Computed values

clean (0001) surface of ruthenium, reaction [CH3S]* + HfCp(NMe2)3 → NMe2* + [CH3S]Hf(C5H5)(NMe2)2 (HfCp(NMe2)3 = (cyclopentadienyl)tris(dimethylamido)hafnium) at a full inhibitor layer of methanethiol (bound by MeSH → CH3S* + ½ H2; 6.3 per nm²), less one molecule per cell,, A = 1.57 nm², P = 10 Pa | transition-state theory on r2SCAN+rVV10 (remark: not checked against measurements; an unconfirmed saddle; the separated products may be too high; with estimated vibrations) | log10(net TOF / s⁻¹) at 150 °C, without competing reactions: -22.4 | log10(net TOF / s⁻¹) at 250 °C, without competing reactions: -19.4 | log10(net TOF / s⁻¹) at 350 °C, without competing reactions: -17.4